First-principles data

| formula | space group | case | theory | remark | result |
|---|---|---|---|---|---|
| CuTa2O6 | P-1 | - | r²SCAN | doubtful | reciprocal of the direction-averaged inverse hole effective mass 1.107 m_e |
| CsHBr2 | I4/mcm, tetragonal | - | PBEsol | doubtful | reciprocal of the direction-averaged inverse hole effective mass 1.100 m_e |
| Fr5Br4I | Immm, orthorhombic | - | r²SCAN | doubtful | reciprocal of the direction-averaged inverse hole effective mass 1.353 m_e |
| Ag3AuHg4S4 | P-1, triclinic | - | PBEsol | doubtful: it relaxed to a cell whose proportions differ from the given one's by over 8% | reciprocal of the direction-averaged inverse hole effective mass 0.380 m_e; Voigt–Reuss–Hill shear modulus 6.14 GPa; polycrystalline Young's modulus (Hill) 17.29 GPa; ω_max(Γ) of the simulation cell 338.0 cm^-1; E_mix (ref. AuHgS and AgHgS, both C2/m) -0.325 meV atom⁻¹; Poisson's ratio (Hill) 0.409 |
| Li6AsSb | P-6m2 | - | PBEsol | - | reciprocal of the direction-averaged inverse hole effective mass 0.407 m_e; Voigt–Reuss–Hill shear modulus 26.64 GPa; polycrystalline Young's modulus (Hill) 62.86 GPa; C11 80.56 GPa; C12 19.64 GPa |
| InSbO3 | R-3, rhombohedral | - | PBEsol+D3 | - | reciprocal of the direction-averaged inverse hole effective mass 2.067 m_e |
| InGa4P5 | R3m, rhombohedral | - | LDA | - | reciprocal of the direction-averaged inverse hole effective mass 0.238 m_e |
| CaBiBS4 | C2/m, monoclinic | isolated sheet, 1 layer | HISS+SOC | doubtful | reciprocal of the direction-averaged inverse hole effective mass 0.550 m_e |